{"compound": "OBO adsorbed on Rh(111)", "method": "rev-vdW-DF2", "net charge of the adsorbed species by Bader analysis [e]": -0.56, "work function shift on adsorption at 1 adsorbate per 1.01 nm² [eV]": 0.29, "highest adsorbate normal-mode frequency (harmonic approximation) [cm^-1]": 1773}
{"compound": "amorphous HfO2 with 6.7 OH per nm²", "system": "reaction Hf(NMe2)4 → Hf(NMe2)3* + NMe2* (Hf(NMe2)4 = tetrakis(dimethylamido)hafnium), 1.19 nm² cell", "method": "optB88-vdW//r2SCAN+rVV10", "remark": "r2SCAN+rVV10 missed its lab check on barriers; one patch of a glass that a learned potential made", "E_TS relative to the separated reactants [eV]": -2.06}
{"compound": "clean (110)-oriented RuAl surface", "system": "C atom (in C2H5; bonded to 3 H and C, and to Ru of the surface) of reacted ZnEt2 (split into C2H5Zn (on Ru) and C2H5 (on Ru)), at a coverage of 1.00/nm²", "method": "r2SCAN ΔSCF on r2SCAN+rVV10 geometries", "remark": "not checked against measurements; other products may be lower", "shift in carbon 1s binding energy from that of C bonded to 3 H and C in diethylzinc (DEZ) vapor, once the pre-adsorption surface work function is added [eV]": -0.50, "initial-state part of the C 1s shift (relative to C bonded to 3 H and C in gaseous ZnEt2, after adding the adsorbate-free surface's work function) [eV]": 2.37, "final-state (screening) part of the C 1s shift (relative to C bonded to 3 H and C in gaseous ZnEt2, after adding the adsorbate-free surface's work function) [eV]": -2.87}
{"compound": "α-cristobalite SiO2(101) slab with single (Q3) silanols at a coverage of 4.9 nm⁻²", "system": "Br atom (bonded to Hf; accepting an H bond from O; one of 4 alike) of intact adsorbed HfBr4, at a coverage of 0.61/nm²", "method": "HSE06 ΔSCF on r2SCAN+rVV10 geometries", "remark": "its lab check passed, but had no case like this", "binding energy E_b of the bromine 3d5/2 level with respect to the vacuum level of the surface without adsorbates (calibrated to one measured line) [eV]": 74.53}